First-principles data

1. MgSc2GeO6 [R3]: r²SCAN+D3(BJ)-ATM (remark: doubtful: it includes the strain energy of another functional's geometry) formation energy per atom -3.09 eV/atom
2. CoAlSi [F-43m]: r2SCAN formation energy per atom -0.34 eV/atom
3. Ca3Mg3Ga2 [P-62m]: PBEsol+D3 (remark: doubtful: it includes the strain energy of another functional's geometry) formation energy per atom -0.24 eV/atom
4. ordered In0.75Al0.25Bi [P-43m]: WC (remark: doubtful: it includes the strain energy of another functional's geometry) formation energy per atom 0.06 eV/atom
5. AlNbO4 [Pnc2]: HSE06 formation energy per atom -2.89 eV/atom
6. ordered CuBS0.5Se1.5 [C2]: r²SCAN+D3(BJ) (remark: doubtful: it includes the strain energy of another functional's geometry) formation energy per atom -0.26 eV/atom
7. WCu4Al3 [P4/mmm]: HSE06 (remark: doubtful: it relaxed to a cell whose proportions differ from the given one's by over 8%) formation energy per atom -0.02 eV/atom
8. LiTl2AlF6 [Fm-3m]: PBEsol formation energy per atom -2.73 eV/atom
9. BeZn3S4 [P-43m]: r²SCAN+D3(BJ) formation energy per atom -1.08 eV/atom
10. HfAu2 [I4/mmm]: PET-OMat-S (machine-learned potential) formation energy per atom -0.61 eV/atom
11. ordered Hg0.25Mg0.75Se0.25Te0.75 [Amm2]: LDA (remark: doubtful: it includes the strain energy of another functional's geometry) formation energy per atom -0.74 eV/atom
12. Hf4ZrTiN4 [P2/m]: PBEsol formation energy per atom -1.55 eV/atom